r²SCAN gives Mn4Ru3Ga2 (space group P-1) an E_form of -0.25 eV/atom.